Computed values

Formula  Symmetry  Case  Functional  Remark  Result
Hf2B3  #63  Au(i)  r2SCAN meta-GGA  with one B atom pushed out of its site  excess volume of the cell with one added Au atom over the pristine cell 28.1 Å3
Hg3BeSe4  I-42m  interstitial Au  r2SCAN+rVV10  -  excess volume of the cell with one added Au atom over the pristine cell 31.5 Å3; Au-induced change in net cell magnetic moment (one atom added) 0.00 μB